Ge0.5Pb0.5O1.5 glass was studied in r2SCAN+rVV10 (remark: a learned potential made the glass), where its isochoric specific heat capacity from harmonic phonons at 100 K equals 0.160 J/(g K), its isochoric specific heat capacity from harmonic phonons at 150 K equals 0.210 J/(g K), its isochoric specific heat capacity from harmonic phonons at 200 K equals 0.247 J/(g K), its isochoric specific heat capacity from harmonic phonons at 250 K equals 0.275 J/(g K), its isochoric specific heat capacity from harmonic phonons at room temperature equals 0.296 J/(g K) and its isochoric specific heat capacity from harmonic phonons at 400 K equals 0.325 J/(g K).

Within r²SCAN, glassy Ni0.44Ta0.31B0.18P0.07 (remark: a learned potential made the glass) is found to have a ρ (Kubo-Greenwood, 300 K) of 191 uOhm cm.

Within r2SCAN+rVV10, Si0.87P0.13O2.06 glass (remark: a learned potential made the glass) is found to have a density of 2.222 g/cm^3, a Young's modulus of elasticity of 61.302 GPa, an average cation CN of 4.026, a mean bond length ⟨d⟩ of 1.612 Å and a formation energy relative to the pure elements of -2.857 eV per atom.

Se0.57Ge0.25Sb0.18 glass was studied in r2SCAN+rVV10 (remark: a learned potential made the glass), where its electronic dielectric constant equals 9.50 and its εs equals 19.6.

Within r2SCAN+rVV10, amorphous Ta51Si19Al15Ti15 oxide (remark: a learned potential made the glass; this method failed its lab check; its conductivities tend to be low) is found to have a 100 K thermal conductivity by the Allen-Feldman (AF) method of 0.353 W/(m·K), a 150 K thermal conductivity by the Allen-Feldman (AF) method of 0.483 W/(m·K), a 200 K thermal conductivity by the Allen-Feldman (AF) method of 0.578 W/(m·K), a 250 K thermal conductivity by the Allen-Feldman (AF) method of 0.650 W/(m·K), a 400 K thermal conductivity by the Allen-Feldman (AF) method of 0.778 W/(m·K) and a 500 K thermal conductivity by the Allen-Feldman (AF) method of 0.824 W/(m·K).

Within r2SCAN+rVV10, amorphous Ge30As21Se49 (remark: a learned potential made the glass) is found to have an average Born effective charge of As of 0.43 e, an average Born effective charge of Ge of 2.23 e and an average Born effective charge of Se of -1.52 e.

Ti on Hf's site in amorphous Hf2Si2O5N2 was studied in HSE (remark: this method failed its lab check in oxides; a learned potential made the glass), where its σ[ε(+1/0)] over sites, level referenced to the VBM equals 0.13 eV, its σ[ε(0/-1)] over sites, level referenced to the VBM equals 0.32 eV and its σ[ε(-1/-2)] over sites, level referenced to the VBM equals 0.27 eV.

Within r2SCAN+rVV10, Hf0.72Si0.28Ox glass (remark: a learned potential made the glass; this method failed its lab check; its conductivities tend to be low) is found to have a 600 K thermal conductivity by the Allen-Feldman (AF) method of 0.825 W/(m·K).